Simulation summary

When nitrogen incorporated on the oxygen sublattice in baddeleyite (ZrO2) (on the O site with 3 Zr neighbours at a mean 2.09 Å, net spin 1 μB at charge 0 and 0 μB at charge -1, in a metastable form at charge -1) is calculated with r2SCAN meta-GGA (remark: one charge is never the lowest (negative U); such energies were too low in their lab check), the vertical emission energy if radiative (electron capture at charge 0) is 1.76 eV and the vertical photoionization energy (electron release from charge -1) is 3.82 eV.
When interstitial Fe in alpha-Al2O3 (R-3c) (net spin 0 μB at charge +2 and 1 μB at charge +1, in a metastable form at charge +1) is calculated with HSE06 hybrid DFT (remark: the spin is unsure; a lower electronic state was found; such energies were too low in their lab check), the vertical emission energy if radiative (electron capture at charge +2) is 1.50 eV, the vertical photoionization energy (electron release from charge +1) is 4.76 eV, the vertical emission energy if radiative (hole capture at charge +1) is 3.36 eV and the vertical photoionization energy (hole release from charge +2) is 6.61 eV.
We ran HSE06 hybrid DFT on Ba on Hf's site next to a vacancy of O in monoclinic HfO2 (P21/c) (on the O site with 3 Hf neighbours at a mean 2.08 Å, net spin 0 μB at charge 0 and 1 μB at charge -1) (remark: the host also self-traps holes; such energies were too low in their lab check) and found that its vertical emission energy if radiative (hole capture at charge -1) is 3.39 eV.